Simulation summary

Li$_3$MnSc$_2$S$_6$ in C2/m, no. 12 by r2SCAN => local magnetic moment on Mn 3.72 μ_B
YSc(AsO$_4$)$_2$ in I-4m2, no. 119 by r²SCAN shifted to the HSE06 gap => refractive index in the long-wavelength limit 1.84, high-frequency dielectric constant 3.39, n(589 nm) 1.86, zero-frequency electronic birefringence Δn(0) 0.109, birefringence at 589 nm 0.114, ν$_d$ 49
Ca2RhAg3 in R-3m by r2SCAN => shear elastic modulus 30.8 GPa, E 81.8 GPa, Poisson's ratio 0.33, crystallographic density D$_x$ 6.86 g/cc, K 79.3 GPa, universal anisotropy 0.60
Ag$_2$ScInS$_4$ in I-4, no. 82 by r2SCAN => average Bader charge of Ag 0.44 e, average Bader charge of Sc 1.84 e, average Bader charge of In 1.36 e, average Bader charge of S -1.02 e